Computed values

compound	space group	system	method	remark	result	experiment
hexagonal silver fluoride (10$\bar{1}$0)	#194	13.2 Å film	HSE06	doubtful	calculated smallest direct gap 1.285 eV	bulk AgF (Fm-3m): smallest direct gap = 4.63 eV (single crystal, direct transition at zone centre)
tetragonal BiGaPt$_5$	#123	Pb$_\text{Bi}$ center, 1 in 4	r²SCAN+SOC	-	substitution energy -0.31 eV	-